formula; symmetry; system; method; d(Pt–O) for the 4th closest O atom among the neighbours of Pt and of its initial site [Å]; Pt–O stretching force constant for the 4th nearest O among the neighbors of Pt and of its initial site [eV/Å²]; d(Pt–O) for the 5th closest O atom among the neighbours of Pt and of its initial site [Å]; Pt–O stretching force constant for the 5th nearest O among the neighbors of Pt and of its initial site [eV/Å²]; d(Pt–O) for the 6th closest O atom among the neighbours of Pt and of its initial site [Å]; Pt–O stretching force constant for the 6th nearest O among the neighbors of Pt and of its initial site [eV/Å²]
alpha-Al2O3; R-3c; platinum substitutional on aluminum (Pt_Al), relaxed off-site Pt configuration, -3 charge state; r2SCAN meta-GGA; 2.69; 3.1; 2.94; 1.3; 2.98; 0.8